compound & functional & remark & result \\
\hline
amorphous Fe46Co38P16 & r2SCAN meta-GGA & a learned potential made the glass & density (d) 7.688 g/cc; average coordination number 12.4; bond length (mean) 2.535 Å; formation energy -0.0870 eV per atom \\
amorphous Sb16Ge13S71 & r2SCAN meta-GGA & a learned potential made the glass & zero-frequency dielectric constant 10.5 \\
(B$_2$O$_3$)$_{0.265}$(MgO)$_{0.529}$(Al$_2$O$_3$)$_{0.206}$ glass & r2SCAN+rVV10 & a learned potential made the glass & density (d) 2.704 g/cc; E 99.0 GPa; average cation CN 4.10; bond length (mean) 1.779 Å; formation energy -2.89 eV per atom \\
ZnO–In$_2$O$_3$ glass (78.8 mol% ZnO, 21.2 mol% In$_2$O$_3$) & r2SCAN meta-GGA & a learned potential made the glass & zero-frequency dielectric constant 14.0 \\
Ge$_{16}$Te$_{50}$S$_{34}$ glass (at.%) & r2SCAN with HSE06's shift & a learned potential made the glass & n (λ = 1550 nm) 3.483 \\
(In$_2$O$_3$)$_{0.515}$(SiO$_2$)$_{0.288}$(WO$_3$)$_{0.197}$ glass & r2SCAN meta-GGA & a learned potential made the glass & zero-frequency dielectric constant 13.8 \\
amorphous In50Sn43Ga7 oxide & r2SCAN with HSE06's shift & a learned potential made the glass & n (λ = 633 nm) 2.091 \\
(ZrO$_2$)$_{0.443}$(HfO$_2$)$_{0.42}$(Al$_2$O$_3$)$_{0.136}$ glass & r2SCAN meta-GGA & a learned potential made the glass & zero-frequency dielectric constant 17.9 \\
(Ta$_2$O$_5$)$_{0.201}$(GeO$_2$)$_{0.39}$(SiO$_2$)$_{0.312}$(Nb$_2$O$_5$)$_{0.097}$ glass & r2SCAN meta-GGA & a learned potential made the glass & zero-frequency dielectric constant 9.56 \\
Ge$_9$As$_{15}$Te$_{56}$S$_{20}$ glass (at.%) & r2SCAN+rVV10 & a learned potential made the glass & density (d) 4.836 g/cc; E 18.8 GPa; average coordination number 2.43; bond length (mean) 2.573 Å; formation energy 0.0119 eV per atom \\
P$_{12}$Se$_{88}$ glass (at.%) & r2SCAN meta-GGA & a learned potential made the glass & zero-frequency dielectric constant 8.64 \\
In$_{18}$Ge$_{44}$Te$_{38}$ glass (at.%) & r2SCAN+rVV10 & a learned potential made the glass & density (d) 5.719 g/cc; E 40.4 GPa; average coordination number 3.44; bond length (mean) 2.718 Å; formation energy -0.0308 eV per atom \\
(TiO$_2$)$_{0.758}$(Ta$_2$O$_5$)$_{0.242}$ glass & r2SCAN meta-GGA & a learned potential made the glass & zero-frequency dielectric constant 25.9 \\
(Y$_2$O$_3$)$_{0.325}$(TiO$_2$)$_{0.344}$(HfO$_2$)$_{0.212}$(ZrO$_2$)$_{0.119}$ glass & r2SCAN with HSE06's shift & a learned potential made the glass & theoretical optical gap E$_{opt}$ from Tauc extrapolation 4.51 eV; n (λ = 633 nm) 2.127 \\
(SiO$_2$)$_{0.667}$(Na$_2$O)$_{0.173}$(B$_2$O$_3$)$_{0.16}$ glass & r2SCAN with HSE06's shift & a learned potential made the glass & theoretical optical gap E$_{opt}$ from Tauc extrapolation 6.40 eV; n (λ = 633 nm) 1.478 \\
amorphous Fe67P15Si10Ta8 & r2SCAN meta-GGA & a learned potential made the glass & density (d) 8.033 g/cc; average coordination number 12.1; bond length (mean) 2.587 Å; formation energy -0.151 eV per atom \\
amorphous 37.1In$_{2}$O$_{3}$·38.6GeO$_{2}$·18.6WO$_{3}$·5.7Ga$_{2}$O$_{3}$ & r2SCAN with HSE06's shift & a learned potential made the glass & theoretical optical gap E$_{opt}$ from Tauc extrapolation 3.44 eV; n (λ = 633 nm) 1.962 \\
(HfO$_2$)$_{0.953}$(Al$_2$O$_3$)$_{0.047}$ glass & r2SCAN+rVV10 & a learned potential made the glass & density (d) 8.884 g/cc; E 141 GPa; average cation CN 6.13; bond length (mean) 2.079 Å; formation energy -3.68 eV per atom \\
(Ta$_2$O$_5$)$_{0.527}$(SiO$_2$)$_{0.321}$(PbO)$_{0.153}$ glass & r2SCAN meta-GGA & a learned potential made the glass & zero-frequency dielectric constant 14.9 \\
amorphous Hf83Ta17 oxide & r2SCAN meta-GGA & a learned potential made the glass & zero-frequency dielectric constant 18.4 \\
Si$_{0.62}$B$_{0.38}$O$_{0.89}$N$_{0.62}$ glass & r2SCAN meta-GGA & a learned potential made the glass & zero-frequency dielectric constant 5.04 \\
Ag$_5$Ge$_{50}$Te$_{45}$ glass (at.%) & r2SCAN with HSE06's shift & a learned potential made the glass & n (λ = 1550 nm) 4.885 \\
amorphous C71H17Si12 at 1.800 g/cm³ & r2SCAN+rVV10 & a learned potential made the glass & E 118 GPa; average coordination number 3.20; bond length (mean) 1.603 Å; formation energy 0.389 eV per atom; p -2.1 GPa \\
Si$_{0.61}$B$_{0.25}$Zr$_{0.14}$O$_{1.21}$N$_{0.45}$ glass & r2SCAN+rVV10 & a learned potential made the glass & density (d) 2.799 g/cc; E 93.5 GPa; average cation CN 3.92; bond length (mean) 1.693 Å; formation energy -2.38 eV per atom \\